- Rh2ZnO5 in P-1: r²SCAN largest atomic moment 0.39 μB, magnetisation 0.00 T, lead of parallel spins over the best other order -23 meV per magnetic atom